Calculated properties

## decomposition of surface-bound SiCl$_2$F$_2$ to SiCl$_2$F* and F* on Ru/Si-terminated CsCl-type RuSi (110)
r2SCAN+rVV10//rev-vdW-DF2 results
remark: not checked against measurements
reaction energy with each species adsorbed separately: -0.51 eV

## MoCl$_5$ + SiH$_3$ → MoCl$_4$ + SiH$_3$Cl (abstraction, gas phase)
CCSD(T)//ωB97X-D3(BJ) results
remark: the same calculation in ωB97M-V missed its lab check on transition metals' reaction enthalpies
ΔH$_{rxn}$ at 298 K: -275.3 kJ mol⁻¹